{"compound": "thermal ALD of CoSi2 on Co/Si-terminated CoSi2(110) using CoH(PF3)4 and then SiH2Cl2", "system": "doses: 10 Pa for 2 s then 100 Pa for 10 s, with 5 s purges", "method": "a mean-field microkinetic model on rev-vdW-DF2 (worse than guessing on published processes)", "remark": "this model missed its lab check; growth from the precursor alone may be false; some by-products' volatility is assumed; saturation is unsure, as dense layers rebuild the surface; no growth of CoSi2; that may be false, as this functional puts deposition too far uphill; not yet steady", "net Co growth per cycle (100 °C) [atoms/nm²]": 0.014, "net Si growth per cycle (100 °C) [atoms/nm²]": 0.028, "net Co growth per cycle (200 °C) [atoms/nm²]": 0.0089, "net Si growth per cycle (200 °C) [atoms/nm²]": 0.018, "net Co growth per cycle (300 °C) [atoms/nm²]": 0.0093, "net Si growth per cycle (300 °C) [atoms/nm²]": 0.019}
{"compound": "thermal atomic layer deposition of Co on Co(0001) from CoCl2 and CH3CH(CH3)OH, with CoCl2 dosed first", "system": "doses: 10 Pa for 2 s then 100 Pa for 10 s, with 5 s purges", "method": "a mean-field microkinetic model on optB88-vdW//rev-vdW-DF2 (worse than guessing on published processes)", "remark": "this model missed its lab check; growth may be false or begin too cold, as the functionals may put it too far downhill; no growth of Co, with solid CoCl2 favoured", "net Co growth per cycle (100 °C) [atoms/nm²]": 0.00, "net Co growth per cycle (200 °C) [atoms/nm²]": 0.00}